| crystal | symmetry | case | theory | remark | result |
|---|---|---|---|---|---|
| cubic yttrium(III) oxide | Ia-3, No. 206 | vacancy-assisted diffusion of substitutional sulfur on oxygen sites, path: the lowest for long-range travel, charge +2 | DFT-PBEsol | a rival form or path lies close; not checked against measurements | lowest principal value of the elastic dipole difference, saddle point minus orientation-averaged ground state (positive = expansive) -8.4 eV; middle principal value of the elastic dipole difference between the transition state and the orientational average of the ground state, positive for expansion 7.2 eV; largest principal value of the saddle-point elastic dipole tensor relative to the orientationally averaged ground-state dipole tensor (positive for lattice expansion) 10.7 eV |
| VSi2 (vanadium disilicide) | P6_222, No. 180 | anti-site disordering, long-range order parameter 0.50, where 1 is ordered and 0 random, begun with parallel moments | LDA on PBEsol geometries | the lattice partly rebuilt itself on relaxing; a cell changed shape, which a film might not allow | density of states at the Fermi level 0.54 states/(eV atom); energy per atom relative to the perfect crystal 0.356 eV/atom |
| hexagonal gallium(III) nitride | - | pair made of phosphorus incorporated on the nitrogen sublattice and a nitrogen-site vacancy (P_N–V_N), charge +3, Cs symmetry, local vibrational mode: the highest of 3, in a phonon gap | HSE06 at r2SCAN's lattice | its lab check passed, but had no case like this | harmonic frequency 510 cm-1 |
| gaseous InMe(iBu) | - | name: isobutyl(methyl)indium | G0W0@ωB97X-D3(BJ)//ωB97X-D3(BJ) | not checked against measurements | negative of the energy of occupied level 7 relative to vacuum, counted from the highest, degenerate levels grouped 12.6 eV; negative of the energy of occupied level 8 relative to vacuum, counted from the highest, degenerate levels grouped 12.9 eV; negative of the energy of occupied level 9 relative to vacuum, counted from the highest, degenerate levels grouped 13.5 eV; negative of the energy of occupied level 10 relative to vacuum, counted from the highest, degenerate levels grouped 13.9 eV; negative of the energy of occupied level 11 relative to vacuum, counted from the highest, degenerate levels grouped 14.9 eV; negative of the energy of occupied level 12 relative to vacuum, counted from the highest, degenerate levels grouped 15.8 eV |
| Si-O bond breaking by acid hydrolysis (H3O⁺, aqueous) in the Si(OH)2F-OSi(OH)3 cluster model of SiO2 | - | 2 further explicit waters, etchant at 1 mol/L, associative path | ωB97M-V/SMD//B3LYP-D4 | this method missed its lab check; probably too high, as the hydronium must stay beside the bond | electronic part (gas phase) of the Gibbs activation barrier at 25 °C -27.7 kJ mol⁻¹; solvation contribution to the Gibbs free energy of activation (implicit solvent, 25 °C) 43.4 kJ mol⁻¹; ΔZPE term of the free-energy barrier ΔG‡ at 25 °C 8.1 kJ mol⁻¹; thermal enthalpy contribution to the Gibbs free energy of activation at 25 °C -6.0 kJ mol⁻¹; entropy correction (-TΔS) to the Gibbs activation energy at 25 °C 65.2 kJ mol⁻¹ |
| Si(100)-(2×1):Cl with one Cl per dimer Si atom | - | recoil ejection of SiCl from the surface, kick 25° from the outward normal at a random open azimuth to the group SiCl as a whole, which has 3 Si-Si bonds to the surface and whose Si lies 1.94 Å below the highest atom, 1.18 nm² cell at 0 K | DFT-r2SCAN | - | mean d_Si-Si to the surface prior to the kick 2.38 Å; intra-group Si-Cl bond length in the unkicked structure 2.06 Å; net Bader (AIM) charge on the group in the pre-recoil state -0.06 e |
| Mo(110) (clean) | - | band of the rock of CH3 bonded to Ga and Mo (the higher in wavenumber of 2 such; one mode per cell) at the reacting site after the step GaMe3 → GaMe2* + Me*, 1.1 nm² cell | rev-vdW-DF2 | not checked against measurements; the product may have lower forms | IR intensity per cell from the dynamic dipole normal to the surface 0.0 km/mol |
| zinc-blende Si0.5Ge0.5 | F-43m, No. 216 | silver incorporated on the silicon sublattice (Ag_Si), an ordered alloy, charge 0, spin 1/2, about Cs symmetry, nucleus: Ge with 3 Si at 2.38 to 2.40 Å and 1 Ag at 2.54 Å, with the most spin, mean of 2 alike | PBEsol on HSE06 geometries | not the lowest state that a search found; not HSE06's ground state; may be spin-contaminated; sensitive to the k-mesh | Voronoi spin population of the atom 0.151 electrons |
| heavily Sn-doped AlN (P6₃mc) at a doping level of 6.7×10²⁰ cm⁻³ (1.39% of Al replaced) | - | periodic array of neutral dopants, at the undoped r2SCAN lattice, no spin-orbit coupling | DFT-r2SCAN | not checked against measurements; the conduction band edge is ill-defined | minority-spin energy shift of the lowest split CBM component (doped minus undoped) -0.586 eV; spectral weight of the lowest level of the split conduction band edge (minority spin) 39 %; ΔE_CBM (doped − undoped, 2nd-lowest sublevel, minority spin) 0.208 eV; minority-spin spectral weight of the second-lowest level of the split conduction band edge 57 % |
| bare Al(111) | - | surface Al atom (bonded to 7 Al, and to C of the adsorbate; 0.4 Å above the adsorbate-free surface's top heavy atom) beside intact adsorbed CoCp(CO)2, coverage 0.91 per nm² | RPBE ΔSCF on r2SCAN+rVV10 geometries | its lab check passed, but had no case like this; partly dissociated, with a bond stretched by over 18% | Al 2p3/2 BE (vs. EF, one-point calibration to experiment) 72.71 eV; Al 2p3/2 binding energy shift relative to the substrate peak 0.07 eV |
| YAG (Y3Al5O12) | Ia-3d | interstitial Li | DFT-HSE06 | - | distance between Li and its nearest neighbor O in the +1 charge state 1.80 Å; distance between Li and its nearest neighbor O in the 0 charge state 1.80 Å |
| an O vacancy in amorphous In-Ga-Zn oxide (In:Ga:Zn = 3:1:1) | - | mean over sites | HISS | a learned potential made the glass; not checked against measurements; some of its traps are shallow in r2SCAN, and may ionise in a larger cell; leaves out sites that trap nothing; at some sites another trap is over 1 eV lower | trap depth Ec − Et (0/+2) 0.00 eV; (+2/0) charge transition level below the conduction band minimum, after any downhill hop in each charge state -0.17 eV; +2/0 thermodynamic charge-state transition level below the conduction band minimum, one site for both charges 0.08 eV |